Y2MgPd9 (P4/mmm)
functional: r²SCAN
formation energy from the elements: -0.7 eV per atom

C9H6O8Pb2 (P-1)
functional: r2SCAN+rVV10
mh at 15° to the (100) plane normal: 3.6 m₀
hole effective mass mh* at 14° to the [1−1−1] axis: 5.7 m₀
hole effective mass mh* at 11° to the [01−1] axis: 28 m₀

rhodium oxyhydroxide (RhO(OH)) (Pmn21)
functional: HSE
calculated energy gap: 2.8 eV

Ca3SnSi2O9 (P21/c)
functional: r²SCAN
zz component of the Sn electric-field-gradient tensor in its principal axis system: 9.22 ×10²¹ V/m²
asymmetry parameter of the electric field gradient at Sn: 0.88

RbLiTl2Cl8 (R32)
functional: r2SCAN+rVV10
energy above hull (E_hull): 68 meV per atom
cohesive energy (E_coh): 2.79 eV per atom
D_calc: 3.88 g/cm^3
spin-orbit-corrected formation energy per atom: -1.313 eV per atom

Sr4CuIn3 (Pmm2)
functional: r²SCAN
real part of the dielectric function at 633 nm: -4.0
ε2 at 633 nm: 10

Y2NiIrIn4 (Amm2)
functional: r²SCAN
average imaginary part of the interband relative permittivity (800–2500 nm): 29

C8H7F3O6PbS (P-1)
functional: r2SCAN+rVV10
electron density-of-states effective mass: 4.0 m₀
NC (300 K): 2e+20 per cm³
splitting between the lowest and second-lowest conduction bands: 0.02 eV
effective mass (holes): 10 m₀
mh* (DOS): 8.3 m₀
NV (300 K): 6e+20 per cm³